Computed values

Task: estimate the r2SCAN with HSE06 band edges result for Au replacing Ga in zincblende GaP (space group F-43m, #216).
Answer: ZPL position for hole capture by a center of charge -2 1.24 eV, Franck–Condon shift for hole capture at charge -2 0.11 eV, average vibrational quantum for hole capture by a center of charge -2 32 meV, lower bound on the electron–phonon coupling strength (Huang–Rhys S) for hole capture at defect charge -2 3.4, classical barrier height E_b for nonradiative h⁺ capture at q = -2 2.88 eV and photoluminescence linewidth at 300 K for recombination of a valence-band hole with the defect in charge state -2 0.19 eV

Q: What does DD-RSH-CAM give for W on In's site in InAl3P4 (space group P-43m) (an ordered alloy)?
A: The ZPL position for hole capture by a center of charge 0 is 1.60 eV, the Franck–Condon shift for hole capture at charge 0 is 0.20 eV, the average vibrational quantum for hole capture by a center of charge 0 is 41 meV, the lower bound on the electron–phonon coupling strength (Huang–Rhys S) for hole capture at defect charge 0 is 4.8, the classical barrier height E_b for nonradiative h⁺ capture at q = 0 is 2.47 eV and the luminescence peak if a centre of charge 0 captures a hole radiatively is 1.40 eV.